Computed values

Q: What does r2SCAN give for Y2RhGe2 [C2/m]?
A: The mean atomic volume is 21 Å³/atom.

Task: estimate the r2SCAN+rVV10 result for cesium rubidium lanthanum bromide (Cs2RbLaBr6) [No. 14].
Answer: mean atomic volume 42 Å³/atom